First-principles data

crystal & case & method & remark & result \\
\hline
gaseous NiCp(OH) & name: (cyclopentadienyl)(hydroxo)nickel & binary-encounter-Bethe (BEB) theory on G0W0 levels//ωB97X-D3(BJ) & not checked against measurements & total electron impact ionisation cross-section at 10 eV 0.240 Å²; total electron impact ionisation cross-section at 12 eV 1.00 Å²; total electron impact ionisation cross-section at 15 eV 2.57 Å²; total electron impact ionisation cross-section at 20 eV 5.76 Å²; total electron impact ionisation cross-section at 30 eV 10.7 Å²; total electron impact ionisation cross-section at 50 eV 15.3 Å² \\
gaseous MoPhCl5 & name: pentachloro(phenyl)molybdenum & binary-encounter-Bethe (BEB) theory on G0W0 levels//ωB97X-D3(BJ) & not checked against measurements & total electron impact ionisation cross-section at 10 eV 0.154 Å²; total electron impact ionisation cross-section at 12 eV 1.61 Å²; total electron impact ionisation cross-section at 15 eV 6.23 Å²; total electron impact ionisation cross-section at 20 eV 14.9 Å²; total electron impact ionisation cross-section at 30 eV 26.4 Å²; total electron impact ionisation cross-section at 50 eV 35.2 Å² \\
gaseous IrBr(CO)2 & name: bromodicarbonyliridium & binary-encounter-Bethe (BEB) theory on Hartree-Fock orbitals with an ωB97M-V threshold & not checked against measurements & total electron impact ionisation cross-section at 10 eV 0.0766 Å² \\
gaseous YCp2H & name: bis(cyclopentadienyl)hydridoyttrium & binary-encounter-Bethe (BEB) theory on Hartree-Fock orbitals with an ωB97M-V threshold & not checked against measurements & total electron impact ionisation cross-section at 10 eV 1.11 Å²; total electron impact ionisation cross-section at 12 eV 3.13 Å²; total electron impact ionisation cross-section at 15 eV 5.83 Å²; total electron impact ionisation cross-section at 20 eV 11.2 Å²; total electron impact ionisation cross-section at 30 eV 18.9 Å²; total electron impact ionisation cross-section at 50 eV 25.1 Å² \\
gaseous PbBr2 & name: lead dibromide & binary-encounter-Bethe (BEB) theory on G0W0 levels//ωB97X-D3(BJ) & not checked against measurements; too low, as an outer core shell is left out & total electron impact ionisation cross-section at 10 eV 0.0286 Å²; total electron impact ionisation cross-section at 12 eV 1.39 Å²; total electron impact ionisation cross-section at 15 eV 4.14 Å²; total electron impact ionisation cross-section at 20 eV 7.65 Å²; total electron impact ionisation cross-section at 30 eV 11.5 Å²; total electron impact ionisation cross-section at 50 eV 13.6 Å² \\
gaseous AgCl(PH3) & name: chloro(phosphine)silver & binary-encounter-Bethe (BEB) theory on G0W0 levels//ωB97X-D3(BJ) & not checked against measurements & total electron impact ionisation cross-section at 10 eV 0.175 Å²; total electron impact ionisation cross-section at 12 eV 1.14 Å²; total electron impact ionisation cross-section at 15 eV 3.03 Å²; total electron impact ionisation cross-section at 20 eV 6.28 Å²; total electron impact ionisation cross-section at 30 eV 10.6 Å²; total electron impact ionisation cross-section at 50 eV 13.8 Å² \\
gaseous Ge(SiH3)2 & name: bis(silyl)germanium & binary-encounter-Bethe (BEB) theory on G0W0 levels//ωB97X-D3(BJ) & not checked against measurements & total electron impact ionisation cross-section at 10 eV 0.528 Å²; total electron impact ionisation cross-section at 12 eV 1.59 Å²; total electron impact ionisation cross-section at 15 eV 3.99 Å²; total electron impact ionisation cross-section at 20 eV 7.75 Å²; total electron impact ionisation cross-section at 30 eV 12.1 Å²; total electron impact ionisation cross-section at 50 eV 14.2 Å² \\
gaseous CoCl2(NCMe) & name: (acetonitrile)dichlorocobalt & binary-encounter-Bethe (BEB) theory on G0W0 levels//ωB97X-D3(BJ) & not checked against measurements & total electron impact ionisation cross-section at 10 eV 0.0101 Å²; total electron impact ionisation cross-section at 12 eV 0.713 Å²; total electron impact ionisation cross-section at 15 eV 2.56 Å²; total electron impact ionisation cross-section at 20 eV 5.77 Å²; total electron impact ionisation cross-section at 30 eV 10.7 Å²; total electron impact ionisation cross-section at 50 eV 15.0 Å² \\
gaseous HCO & name: formyl radical & binary-encounter-Bethe (BEB) theory on G0W0 levels//ωB97X-D3(BJ) & not checked against measurements & total electron impact ionisation cross-section at 10 eV 0.0292 Å²; total electron impact ionisation cross-section at 12 eV 0.146 Å²; total electron impact ionisation cross-section at 15 eV 0.318 Å²; total electron impact ionisation cross-section at 20 eV 0.900 Å²; total electron impact ionisation cross-section at 30 eV 2.05 Å²; total electron impact ionisation cross-section at 50 eV 3.15 Å² \\
gaseous CdBr & name: cadmium monobromide & binary-encounter-Bethe (BEB) theory on G0W0 levels//ωB97X-D3(BJ) & not checked against measurements & total electron impact ionisation cross-section at 10 eV 0.227 Å²; total electron impact ionisation cross-section at 12 eV 1.24 Å²; total electron impact ionisation cross-section at 15 eV 2.89 Å²; total electron impact ionisation cross-section at 20 eV 4.92 Å²; total electron impact ionisation cross-section at 30 eV 7.60 Å²; total electron impact ionisation cross-section at 50 eV 9.36 Å² \\
gaseous ScH(NEtMe)2 & name: bis(ethylmethylamido)hydridoscandium & binary-encounter-Bethe (BEB) theory on G0W0 levels//ωB97X-D3(BJ) & not checked against measurements & total electron impact ionisation cross-section at 10 eV 0.821 Å²; total electron impact ionisation cross-section at 12 eV 2.17 Å²; total electron impact ionisation cross-section at 15 eV 5.16 Å²; total electron impact ionisation cross-section at 20 eV 11.4 Å²; total electron impact ionisation cross-section at 30 eV 20.1 Å²; total electron impact ionisation cross-section at 50 eV 26.8 Å² \\
gaseous MoCl3(OiPr) & name: trichloro(isopropoxo)molybdenum & binary-encounter-Bethe (BEB) theory on G0W0 levels//ωB97X-D3(BJ) & not checked against measurements & total electron impact ionisation cross-section at 10 eV 0.200 Å²; total electron impact ionisation cross-section at 12 eV 0.650 Å²; total electron impact ionisation cross-section at 15 eV 3.45 Å²; total electron impact ionisation cross-section at 20 eV 9.33 Å²; total electron impact ionisation cross-section at 30 eV 17.4 Å²; total electron impact ionisation cross-section at 50 eV 23.9 Å² \\
gaseous ZnPh2 & name: diphenylzinc & binary-encounter-Bethe (BEB) theory on G0W0 levels//ωB97X-D3(BJ) & not checked against measurements & total electron impact ionisation cross-section at 10 eV 0.735 Å²; total electron impact ionisation cross-section at 12 eV 2.51 Å²; total electron impact ionisation cross-section at 15 eV 6.15 Å²; total electron impact ionisation cross-section at 20 eV 12.7 Å²; total electron impact ionisation cross-section at 30 eV 22.1 Å²; total electron impact ionisation cross-section at 50 eV 29.7 Å² \\
gaseous P(O)H2 & name: dihydridooxophosphorus & binary-encounter-Bethe (BEB) theory on G0W0 levels//ωB97X-D3(BJ) & not checked against measurements & total electron impact ionisation cross-section at 10 eV 0.00628 Å²; total electron impact ionisation cross-section at 12 eV 0.157 Å²; total electron impact ionisation cross-section at 15 eV 0.681 Å²; total electron impact ionisation cross-section at 20 eV 1.90 Å²; total electron impact ionisation cross-section at 30 eV 3.74 Å²; total electron impact ionisation cross-section at 50 eV 5.29 Å² \\
gaseous BMe3(NMe3) & name: trimethyl(trimethylamine)boron & binary-encounter-Bethe (BEB) theory on G0W0 levels//ωB97X-D3(BJ) & not checked against measurements & total electron impact ionisation cross-section at 10 eV 0.0852 Å²; total electron impact ionisation cross-section at 12 eV 0.779 Å²; total electron impact ionisation cross-section at 15 eV 3.15 Å²; total electron impact ionisation cross-section at 20 eV 8.62 Å²; total electron impact ionisation cross-section at 30 eV 16.6 Å²; total electron impact ionisation cross-section at 50 eV 22.9 Å² \\
gaseous TiCl2(NH2) & name: amidodichlorotitanium & binary-encounter-Bethe (BEB) theory on Hartree-Fock orbitals with an ωB97M-V threshold & not checked against measurements & total electron impact ionisation cross-section at 10 eV 0.0839 Å²; total electron impact ionisation cross-section at 12 eV 0.224 Å² \\
gaseous Ti(iPr)(OMe)3 & name: isopropyltrimethoxotitanium & binary-encounter-Bethe (BEB) theory on G0W0 levels//ωB97X-D3(BJ) & not checked against measurements & total electron impact ionisation cross-section at 10 eV 0.247 Å²; total electron impact ionisation cross-section at 12 eV 1.22 Å²; total electron impact ionisation cross-section at 15 eV 3.84 Å²; total electron impact ionisation cross-section at 20 eV 9.98 Å²; total electron impact ionisation cross-section at 30 eV 18.8 Å²; total electron impact ionisation cross-section at 50 eV 26.3 Å² \\
gaseous Rh(hfac)(CO) & name: carbonyl(hexafluoroacetylacetonato)rhodium & binary-encounter-Bethe (BEB) theory on Hartree-Fock orbitals with an ωB97M-V threshold & not checked against measurements & total electron impact ionisation cross-section at 10 eV 0.155 Å²; total electron impact ionisation cross-section at 12 eV 0.617 Å²; total electron impact ionisation cross-section at 15 eV 1.75 Å²; total electron impact ionisation cross-section at 20 eV 4.28 Å² \\
gaseous ReO2(OH) & name: hydroxodioxorhenium & binary-encounter-Bethe (BEB) theory on G0W0 levels//ωB97X-D3(BJ) & not checked against measurements & total electron impact ionisation cross-section at 10 eV 0.0810 Å²; total electron impact ionisation cross-section at 12 eV 0.356 Å²; total electron impact ionisation cross-section at 15 eV 1.14 Å²; total electron impact ionisation cross-section at 20 eV 3.16 Å²; total electron impact ionisation cross-section at 30 eV 6.09 Å²; total electron impact ionisation cross-section at 50 eV 8.79 Å² \\
gaseous GeMeCl & name: chloro(methyl)germanium & binary-encounter-Bethe (BEB) theory on G0W0 levels//ωB97X-D3(BJ) & not checked against measurements & total electron impact ionisation cross-section at 10 eV 0.156 Å²; total electron impact ionisation cross-section at 12 eV 0.652 Å²; total electron impact ionisation cross-section at 15 eV 2.16 Å²; total electron impact ionisation cross-section at 20 eV 4.84 Å²; total electron impact ionisation cross-section at 30 eV 8.22 Å²; total electron impact ionisation cross-section at 50 eV 10.5 Å² \\
gaseous SnH(OMe)2 & name: hydridodimethoxotin & binary-encounter-Bethe (BEB) theory on G0W0 levels//ωB97X-D3(BJ) & not checked against measurements & total electron impact ionisation cross-section at 10 eV 0.138 Å²; total electron impact ionisation cross-section at 12 eV 0.745 Å²; total electron impact ionisation cross-section at 15 eV 2.13 Å²; total electron impact ionisation cross-section at 20 eV 5.23 Å²; total electron impact ionisation cross-section at 30 eV 9.65 Å²; total electron impact ionisation cross-section at 50 eV 13.3 Å² \\
gaseous SiCl2(NMe3) & name: dichloro(trimethylamine)silicon & binary-encounter-Bethe (BEB) theory on G0W0 levels//ωB97X-D3(BJ) & not checked against measurements & total electron impact ionisation cross-section at 10 eV 0.490 Å²; total electron impact ionisation cross-section at 12 eV 1.40 Å²; total electron impact ionisation cross-section at 15 eV 3.96 Å²; total electron impact ionisation cross-section at 20 eV 8.97 Å²; total electron impact ionisation cross-section at 30 eV 16.0 Å²; total electron impact ionisation cross-section at 50 eV 21.3 Å² \\
gaseous MoO(OH)2 & name: dihydroxooxomolybdenum & binary-encounter-Bethe (BEB) theory on G0W0 levels//ωB97X-D3(BJ) & not checked against measurements; a ground state's spin is unsure & total electron impact ionisation cross-section at 10 eV 0.150 Å²; total electron impact ionisation cross-section at 12 eV 0.418 Å²; total electron impact ionisation cross-section at 15 eV 1.55 Å²; total electron impact ionisation cross-section at 20 eV 3.77 Å²; total electron impact ionisation cross-section at 30 eV 6.87 Å²; total electron impact ionisation cross-section at 50 eV 9.70 Å² \\
gaseous PdF(acac) & name: (acetylacetonato)fluoropalladium & binary-encounter-Bethe (BEB) theory on Hartree-Fock orbitals with an ωB97M-V threshold & not checked against measurements & total electron impact ionisation cross-section at 10 eV 0.133 Å²; total electron impact ionisation cross-section at 12 eV 0.435 Å²; total electron impact ionisation cross-section at 15 eV 1.36 Å²; total electron impact ionisation cross-section at 20 eV 4.57 Å²; total electron impact ionisation cross-section at 30 eV 10.4 Å²; total electron impact ionisation cross-section at 50 eV 16.1 Å² \\
gaseous V(NtBu)I3 & name: (tert-butylimido)triiodovanadium & binary-encounter-Bethe (BEB) theory on G0W0 levels//ωB97X-D3(BJ) & not checked against measurements & total electron impact ionisation cross-section at 10 eV 0.586 Å²; total electron impact ionisation cross-section at 12 eV 3.31 Å²; total electron impact ionisation cross-section at 15 eV 8.43 Å²; total electron impact ionisation cross-section at 20 eV 16.3 Å²; total electron impact ionisation cross-section at 30 eV 26.2 Å²; total electron impact ionisation cross-section at 50 eV 32.8 Å² \\